{"compound": "h-BN-like Al0.67Sc0.33N with 18.8% Si and 6.25% compensating vacancies on the cation sublattice, constrained to be planar", "system": "zero pressure, one Al20Sc16Si9N48 SQS", "method": "r2SCAN+rVV10", "effective number of nearest neighbors of Al": 4.3, "mean bond length at Al sites [angstrom]": 1.952, "effective number of nearest neighbors of Sc": 4.6, "mean bond length at Sc sites [angstrom]": 2.095, "effective number of nearest neighbors of Si": 3.8, "mean bond length at Si sites [angstrom]": 1.800}
{"compound": "amorphous In-Zn mixed oxide with a molar In-to-Zn ratio of 1:1", "system": "In atom (bonded to 6 O; 3.80 Å from the defect) at an O vacancy (charge +2; the missing O was bonded to 3 In and 1 Zn; nearest metals Zn at 2.1 Å, In at 2.2 Å, In at 2.5 Å, In at 2.7 Å and Zn at 3.4 Å)", "method": "HSE06 on r2SCAN geometries", "remark": "such values missed their lab check, which had only other elements; a learned potential made the glass", "quadrupole coupling constant C_Q of ¹¹⁵In [MHz]": 200}
{"compound": "lithium–technetium neutral-atom pair in isolation", "system": "lowest electronic state found, relative to the separated-atom limit", "method": "scalar-relativistic Hartree-Fock", "remark": "not checked against measurements", "pair potential V(r) at r = 0.1 Å [eV]": 8810.1, "pair potential V(r) at r = 0.125 Å [eV]": 6077.4, "pair potential V(r) at r = 0.15 Å [eV]": 4397.5, "pair potential V(r) at r = 0.2 Å [eV]": 2571.7, "pair potential V(r) at r = 0.25 Å [eV]": 1673.3, "pair potential V(r) at r = 0.3 Å [eV]": 1148.9}
{"compound": "α-Al2O3", "system": "C incorporated on the Al sublattice next to an O self-interstitial (C_Al–O_i), charge 0, spin 1/2, about C1 symmetry, nucleus: Al with 6 O at 1.80 to 2.02 Å, 1.86 Å from the atom with the most spin", "method": "hybrid DFT (HSE06)", "remark": "this charge is never the stable one; the sign means little, as η is near 1", "²⁷Al nuclear quadrupole coupling constant (NQCC) [MHz]": 7.71, "asymmetry parameter η": 0.97}
{"compound": "conversion of adsorbed TaCl5 and adsorbed SiH3 into adsorbed TaCl4 and adsorbed SiH3Cl on Si-terminated TaSi2(10-12)", "method": "rev-vdW-DF2", "remark": "this method missed its lab check; the barrier may be far too high, as the path may not begin at the reactant's lowest pose; further bonds break past the saddle", "activation energy relative to the separately adsorbed reactants [eV]": 1.01}
{"compound": "amorphous In-Ga mixed oxide with a molar In-to-Ga ratio of 3:1", "system": "O atom (bonded to 4 In; 2.71 Å from the defect) at interstitial H (charge -1; as a hydroxyl; nearest metals In at 2.6 Å, In at 2.6 Å, In at 2.6 Å, In at 2.8 Å and In at 3.1 Å)", "method": "LAK on r2SCAN geometries", "remark": "such values missed their lab check; a learned potential made the glass; it may ionize in a larger cell; metals trap two of the electrons, and in HSE06 such forms are almost never as stable as charge +1; includes a lasting rearrangement of the glass; the sign means little, as η is near 1", "oxygen-17 quadrupolar coupling C_Q [MHz]": -2.49}
{"compound": "amorphous multicomponent oxide with In, Ga and Zn cations in a mole ratio of 1:3:2", "system": "H atom (neighbours Zn at 1.66 Å (which has 3 O), Ga at 1.69 Å (3 O); nearest O at 2.58 and 2.79 Å) at an O vacancy holding one H (charge 0; as H on metal; the missing O was bonded to 2 Ga and 1 Zn; nearest metals Ga at 1.7 Å, Ga at 1.8 Å, Zn at 2.0 Å, Ga at 3.5 Å and Zn at 3.6 Å)", "method": "HSE06 on r2SCAN geometries", "remark": "not checked against measurements; a learned potential made the glass; this form is never the stable one in HSE06", "one-third of the trace of the ¹H hyperfine tensor [MHz]": 190, "¹H hyperfine interaction along the principal axis of weakest coupling [MHz]": 186, "¹H hyperfine interaction along the principal axis of second-strongest coupling [MHz]": 188, "largest-magnitude principal value of the ¹H hyperfine tensor [MHz]": 195}
{"compound": "Co(NH3)2(H2O)4³⁺ (aq)", "system": "oct., spin mult. 1", "method": "ωB97M-V/SMD//B3LYP-D4 with no outer waters", "Co–NH3 Wiberg bond index": 0.52, "lowest Co–H2O bond order (Wiberg)": 0.28, "maximum Co–OH₂ Wiberg bond index": 0.34}
{"compound": "Sc-doped monoclinic HfO2 (P21/c) with Sc on 6.25% of cation sites and charge-compensating vacancies on 1.56% of O sites", "system": "in-plane lattice fixed to the polar phase's (001) plane at -2% biaxial strain, most stable orientation of this phase, one Hf30Sc2O63 special quasirandom structure", "method": "r2SCAN+rVV10", "remark": "not checked against measurements", "pseudocubic short-axis length [angstrom]": 4.918, "intermediate pseudocubic lattice constant [angstrom]": 5.120, "longest pseudocubic lattice parameter [angstrom]": 5.334}
{"compound": "gas-phase dissociative ionization e⁻ + SiMe3(OCH2CF3) → SiMe3 + OCH2CF3⁺ (rearranged) + 2 e⁻", "method": "B2GP-PLYP-D3(BJ)//ωB97X-D3(BJ)", "remark": "not checked against measurements", "thermochemical onset at 0 K [eV]": 12.95}
{"compound": "bcc Mo(110) roughened by a compact island of about half a monolayer of its own atoms", "system": "cell cross-section parallel to the surface: 112 Å²", "method": "PBEsol + Boltzmann transport", "remark": "the same calculation in r2SCAN missed its lab check", "surface diffuseness 1 − p (0 = fully specular)": 0.789, "one surface's contribution to (ρ − ρ_0)d in a thick film, averaged over all current directions [μΩ cm nm]": 8.09, "one surface's contribution to (ρ − ρ_0)d in a thick film with current along [001] [μΩ cm nm]": 9.26, "one surface's contribution to (ρ − ρ_0)d in a thick film with current along [1-10] [μΩ cm nm]": 6.90}
{"compound": "Si-O cleavage by aqueous HF/HCl in a Si(OSiH3)2(OH)-OSiH3 cluster representing SiO2", "system": "explicit solvation by 3 extra waters, 1 molar etchant in preassociated form, associative channel, distinct from the lowest channel identified", "method": "PBE0-D3(BJ)/SMD//B3LYP-D4", "remark": "this method missed its lab check; a structure keeps a stray imaginary mode", "free energy of activation ΔG_act (25 °C, max. rise from reactants or any prior minimum) [kJ mol⁻¹]": 70.1}
{"compound": "am-InGaZnO4", "system": "O atom (of those within 4 Å) whose 1s level changes most at an O vacancy holding one H (charge -1; with two electrons trapped on metals)", "method": "LAK ΔSCF on r2SCAN geometries", "remark": "not checked against measurements; a learned potential made the glass; without the cell's charged background, about 0.2 eV higher per unit of positive charge; some sites may ionize in a larger cell; some sites aren't minima in HSE06; some sites include a lasting rearrangement of the glass; most sites are probably less stable than at charge +1", "site-averaged O 1s CLS in 2 In + 1 Ga + 1 Zn coordination (5 sites, site BE minus mean O BE in the defect-free film) [eV]": 0.22, "site-averaged O 1s CLS in 1 In + 1 Ga + 1 Zn coordination (3 sites, site BE minus mean O BE in the defect-free film) [eV]": -0.54, "mean core-level binding-energy shift ΔE_B of O 1s (5 sites bonded to 1 In and 3 Zn, zero at the O average of the defect-free film) [eV]": -0.87}
{"compound": "a-SiO2 (4.1 OH/nm²)", "system": "reaction Ru(tmm)(CO)3 → Ru(tmm)(CO)2* + CO (Ru(tmm)(CO)3 = tricarbonyl(trimethylenemethane)ruthenium) at a full inhibitor layer of methanesulfonic acid (bound by MeSO3H + OH* → CH3SO3* + H2O; 3.4 per nm²), surface cell area 1.45 nm², p = 10 Pa", "method": "transition-state theory on rev-vdW-DF2//r2SCAN+rVV10", "remark": "not checked against measurements; from a constrained structure, not a true saddle; one patch of a glass that a learned potential made; the constraint may raise the top; the slab has a lower form; with estimated vibrations", "log10 of the net turnover frequency in s⁻¹ at 150 °C, neglecting competing reactions": -35.5, "log10 of the net turnover frequency in s⁻¹ at 250 °C, neglecting competing reactions": -29.0, "log10 of the net turnover frequency in s⁻¹ at 350 °C, neglecting competing reactions": -24.6}
{"compound": "SiH2(NEt2)2 adsorbed on β-Si3N4(0001) with 6.0 OH and 6.0 NH per nm²", "system": "non-dissociative adsorption, θ = 0.67 nm⁻²", "method": "ωB97M-V//r2SCAN+rVV10", "remark": "not checked against measurements; the surface is metastable, as it has a lower form", "adsorption energy (negative if bound) [eV]": -0.91}
{"compound": "a regular Si-N bond near the interface of nitrided SiO2 on 4H-SiC(11-20)", "system": "0.8 Å into the 4H-SiC from interface 1, total charge 0, reaction: among the atoms of Si-N + H2O, a step that breaks Si-O and O-H and forms Si-O, Si-O and N-H", "method": "hybrid DFT (HSE06)", "remark": "one path at one site in one model; not checked against measurements", "total-energy change from initial to final state [eV]": 0.53}